Computed values

Compound  Space group  Case  Functional  Remark  Result
molybdenum(IV) sulfide (MoS2)  -  two-dimensional structure, 180°-twisted bilayer, S-on-S stacking  HSEsol  -  ionization potential 6.16 eV
AuPd2  P-3m1  -  DFT (r2SCAN)  -  cell volume per atom 15.8 Å3/atom
TaNbPSbS2  Pm  superlattice with 2/2 periodicity  DFT-PBE  -  crystal density 6.958 g/cm³; average nearest-neighbor distance 2.515 Å; cell length a 8.063 Å; b-axis lattice constant 3.316 Å; length of lattice vector c 8.835 Å; angle between the a and c axes of the conventional cell 97.41 °
ordered InSe0.5S0.5  -  two-dimensional structure, two monolayers stacked with a 180° twist, selenium above sulfur  PBE+D3(BJ)  -  calculated bandgap 1.32 eV
Mo2TeSSe2  R3m  superlattice with 2/2 periodicity  PET-MAD-S 1.6+D3(BJ) (machine-learned potential)  -  cell volume per atom 21.0 Å3/atom
WSeTe  -  two-dimensional structure, bilayer, parallel stacking, Te above a hollow site  HSE06@PBE  -  calculated Eg^dir 1.613 eV
NaLiTaNbO6  R3  superlattice with 2/2 periodicity  MACE-MPA-0 (machine-learned potential)  -  cell volume per atom 11.8 Å3/atom
HfZrTi2Si2Ge2  Pm  superlattice with 1/1 periodicity  DFT-PBEsol  -  heat of formation -0.82 eV/atom
Sb2Se2Te  -  two-dimensional structure  DFT (LDA)  doubtful  conduction band minimum below the vacuum level 4.51 eV
PdPtGeSi  Pm  superlattice with 2/2 periodicity  PW91  -  DOS within ~0.4 eV of EF 0.266 states/eV per atom
ZrSnS2SeTe  P3m1  superlattice with 2/2 periodicity  PBE+D3(BJ)  -  heat of formation -0.85 eV/atom
HfCoNi  Imma  1 + 1 superlattice  DFT-PBE  doubtful  largest on-site spin moment 0.426 μ_B